DFT results

a-GaZnO (Ga:Zn = 1:1), O atom (bonded to 1 Ga and 2 Zn at 1.83 to 1.95 Å), non-defective cell, melt-quench realization 3
functional: r2SCAN with semicore states
remark: such values missed their lab check; a learned potential made the glass
NQCC C_Q for ¹⁷O: 5.85 MHz

amorphous indium gallium zinc oxide with an atomic ratio of In:Ga:Zn = 2:1:3, O atom (bonded to 1 In, 1 Ga and 2 Zn; 2.72 Å from the defect) at an O vacancy (charge +2; the missing O was bonded to 3 In and 1 Zn; nearest metals In at 2.2 Å, Zn at 2.4 Å, In at 2.4 Å, In at 2.5 Å and Zn at 2.8 Å)
functional: r²SCAN
remark: such values missed their lab check; a learned potential made the glass; the sign means little, as η is near 1
NQCC C_Q for ¹⁷O: 2.84 MHz
EFG asymmetry parameter η: 0.98

amorphous indium gallium zinc oxide with an atomic ratio of In:Ga:Zn = 10:1:1, O atom (bonded to 1 In and 2 Ga at 1.82 to 2.10 Å), non-defective cell, melt-quench realization 6
functional: r2SCAN with semicore states
remark: such values missed their lab check; a learned potential made the glass
NQCC C_Q for ¹⁷O: 6.54 MHz

a-InZnO (In:Zn = 1:5), O atom (bonded to 4 Zn at 1.94 to 2.06 Å), non-defective cell, melt-quench realization 4
functional: LAK on r2SCAN geometries
remark: such values missed their lab check; a learned potential made the glass
NQCC C_Q for ¹⁷O: -1.57 MHz

a-InZnO (In:Zn = 1:2), O atom (bonded to 3 Zn; 2.51 Å from the defect) at an O vacancy (charge +2; the missing O was bonded to 3 Zn; nearest metals Zn at 2.1 Å, Zn at 2.2 Å, Zn at 2.8 Å, Zn at 2.8 Å and Zn at 3.2 Å)
functional: r²SCAN
remark: such values missed their lab check; a learned potential made the glass
NQCC C_Q for ¹⁷O: 4.04 MHz
EFG asymmetry parameter η: 0.45

a-InZnO (In:Zn = 2:1), O atom (bonded to 2 In and 2 Zn; 2.46 Å from the defect) at interstitial H (charge -1; as H on metal; nearest metals In at 1.8 Å, In at 2.1 Å, In at 2.4 Å, Zn at 3.0 Å and Zn at 3.1 Å)
functional: r²SCAN
remark: such values missed their lab check; a learned potential made the glass; usually not the lowest form at this charge
NQCC C_Q for ¹⁷O: -1.91 MHz
EFG asymmetry parameter η: 0.77

amorphous indium gallium zinc oxide with an atomic ratio of In:Ga:Zn = 5:1:6, O atom (of a hydroxyl; neighbours In at 2.24 Å (which has 6 O), In at 2.25 Å (5 O), Zn at 2.27 Å (5 O); H at 0.970 Å; 0.97 Å from the defect) at interstitial H (charge +1; as a hydroxyl; nearest metals In at 2.6 Å, In at 2.6 Å, Zn at 2.7 Å, Zn at 2.7 Å and In at 3.0 Å)
functional: LAK on r2SCAN geometries
remark: such values missed their lab check; a learned potential made the glass
NQCC C_Q for ¹⁷O: -6.74 MHz
EFG asymmetry parameter η: 0.65

amorphous indium gallium zinc oxide with an atomic ratio of In:Ga:Zn = 3:2:1, O atom (bonded to 3 In and 1 Zn; 3.93 Å from the defect) at an O vacancy with one H 2.3 Å away (charge -1; as H on metal; the missing O was bonded to 2 In and 2 Ga; the metals nearest to the vacant site are In at 1.8 Å, Ga at 2.2 Å, In at 2.4 Å, Ga at 2.4 Å and In at 2.8 Å)
functional: HSE06 on r2SCAN geometries
remark: such values missed their lab check; a learned potential made the glass; metals trap two of the electrons, and in HSE06 such forms are almost never as stable as charge +1
NQCC C_Q for ¹⁷O: 1.58 MHz

amorphous-phase In2O3, O atom (bonded to 4 In at 2.14 to 2.33 Å), non-defective cell, melt-quench realization 5
functional: r2SCAN with semicore states
remark: such values missed their lab check; a learned potential made the glass
NQCC C_Q for ¹⁷O: -1.83 MHz

a-InGaO (In:Ga = 1:1), O atom (bonded to 1 In and 2 Ga; 3.98 Å from the defect) at interstitial H (charge +1; as a hydroxyl; nearest metals In at 2.4 Å, Ga at 2.4 Å, Ga at 2.5 Å, In at 2.6 Å and In at 3.8 Å)
functional: r²SCAN
remark: such values missed their lab check; a learned potential made the glass
NQCC C_Q for ¹⁷O: 5.20 MHz
EFG asymmetry parameter η: 0.61

amorphous indium gallium zinc oxide with an atomic ratio of In:Ga:Zn = 3:1:1, O atom (bonded to 1 In, 1 Ga and 2 Zn at 1.87 to 2.30 Å), non-defective cell, melt-quench realization 8
functional: LAK on r2SCAN geometries
remark: such values missed their lab check; a learned potential made the glass; the sign means little, as η is near 1
NQCC C_Q for ¹⁷O: 1.77 MHz

amorphous indium gallium zinc oxide with an atomic ratio of In:Ga:Zn = 1:2:1, O atom (bonded to 1 In and 2 Ga at 1.82 to 2.10 Å) (the 3rd highest in coupling of 3 such), non-defective cell, melt-quench realization 5
functional: r2SCAN with semicore states
remark: such values missed their lab check; a learned potential made the glass
NQCC C_Q for ¹⁷O: 3.91 MHz

a-GaZnO (Ga:Zn = 1:2), O atom (bonded to 2 Ga and 1 Zn; 3.08 Å from the defect) at an O vacancy holding one H (charge -1; as H on metal; the missing O was bonded to 1 Ga and 2 Zn; nearest metals Zn at 1.5 Å, Ga at 1.6 Å, Zn at 1.9 Å, Ga at 3.2 Å and Zn at 3.2 Å)
functional: LAK on r2SCAN geometries
remark: such values missed their lab check; a learned potential made the glass; metals trap two of the electrons, and in HSE06 such forms are almost never as stable as charge +1
NQCC C_Q for ¹⁷O: 4.26 MHz

amorphous indium gallium zinc oxide with an atomic ratio of In:Ga:Zn = 1:1:4, O atom (bonded to 4 Zn; 3.35 Å from the defect) at interstitial H (charge +1; as a hydroxyl; nearest metals Zn at 2.4 Å, Zn at 2.4 Å, Zn at 2.5 Å, Zn at 2.7 Å and In at 2.7 Å)
functional: HSE06 on r2SCAN geometries
remark: such values missed their lab check; a learned potential made the glass
NQCC C_Q for ¹⁷O: 1.44 MHz

a-InGaO (In:Ga = 2:1), O atom (bonded to 3 In and 1 Ga; 2.68 Å from the defect) at an O vacancy holding one H (charge -1; as H on metal; the missing O was bonded to 2 In and 1 Ga; nearest metals Ga at 1.6 Å, In at 1.9 Å, In at 2.4 Å, In at 3.1 Å and Ga at 3.1 Å)
functional: LAK on r2SCAN geometries
remark: such values missed their lab check; a learned potential made the glass; metals trap two of the electrons, and in HSE06 such forms are almost never as stable as charge +1
NQCC C_Q for ¹⁷O: 1.83 MHz

amorphous In-Ga oxide (In:Ga = 3:1), O atom (bonded to 2 In and 1 Ga; 3.95 Å from the defect) at an O vacancy (charge 0; the missing O was bonded to 3 In; nearest metals In at 1.6 Å, In at 1.8 Å, In at 2.3 Å, Ga at 3.6 Å and In at 3.8 Å)
functional: LAK on r2SCAN geometries
remark: such values missed their lab check; a learned potential made the glass
NQCC C_Q for ¹⁷O: 5.17 MHz